Calculated properties

compound	symmetry	case	theory	remark	result
Mg2Pb3S4Se	Imm2	-	DFT (PBEsol)	-	reciprocal of the direction-averaged inverse hole effective mass 1.522 mₑ
TiPt8	I4/mmm	-3% uniaxial deformation along [110], cell otherwise fixed	DFT (r2SCAN)	-	nearest-neighbor distance averaged over all atoms 2.693 Å; minimum first-shell distance around Pt 2.674 Å; largest Pt–ligand distance in the first coordination shell 2.846 Å
LaRuZn4	F-43m	-	hybrid DFT (HSE06)	-	bulk elastic modulus 99 GPa
Ni2CuIn5	Imm2	at 16 gigapascals	r2SCAN+rVV10	-	average volume per atom 16.5 Å3/atom
Cs2SiH6	Fm-3m	uniaxially strained by +2% along [001]	MS2	-	calculated energy band gap 2.97 eV
Sc2N3	P-3m1	-	DFT (PBEsol)	-	average volume per atom 11.3 Å3/atom
SrPdPb3	I4mm	-	PET-OMat-S (machine-learned potential)	without LO-TO splitting	highest optical phonon frequency at Γ 148 1/cm
ordered Sc4BNSe1.5S0.5	C2/m	-	BEEF-vdW	-	average DOS within approximately ±0.4 eV of the Fermi level 0.230 states/eV per atom
CH5NO2	Pc	at 1 gigapascals	vdW-DF2	-	average volume per atom 8.5 Å3/atom
MoAlGe	I4mm	-	PBEsol+SOC	-	average DOS within approximately ±0.2 eV of the Fermi level 0.647 states/eV per atom; average Fermi velocity 2.956 10⁵ m/s
ordered ZnSiP1.5Sb0.5	C2	-	DFT (PBEsol)	-	reciprocal of the direction-averaged inverse hole effective mass 0.211 mₑ
IrCoNi2Al4	Fmmm	-	PET-OMat-S (machine-learned potential)	-	enthalpy of formation -0.69 eV per atom